DFT results

| Compound | Case | Method | Remark | Result |
|---|---|---|---|---|
| outward diffusion of Cl at the Al-terminated γ-TiAl(110) surface | indices of the four-atom cell, 1.5 Cl atoms/nm², from its most stable site up to 2.15 Å deep to that on the surface | r2SCAN+rVV10 + harmonic transition-state theory on rescaled rev-vdW-DF2 geometries and vibrations | not checked against measurements; the slab may have a lower magnetic state; metastable, as a structure with a displaced host atom lies lower; the saddle leads to a state with a displaced host atom | log10 of the rate constant in s⁻¹ (200 °C) 11.4; log10 of the rate constant in s⁻¹ (300 °C) 11.7; log10 of the rate constant in s⁻¹ (400 °C) 11.9 |
| Ni on Ti sites of the (113) twin boundary in the C54 polymorph of TiSi2 | 2.79 solute atoms per nm², with a the shortest axis and c the longest | LAK + Landauer transport | the same calculation in r2SCAN missed its lab check on pure metals' clean boundaries; the solute changed the boundary's structure; may not be converged | specific resistance added to the clean boundary's 0.060 fΩ m²; specific resistance 1.72 fΩ m²; mean electron reflection probability 50.9 %; Landauer conductance per area 0.2966 ×10¹⁵ S/m² |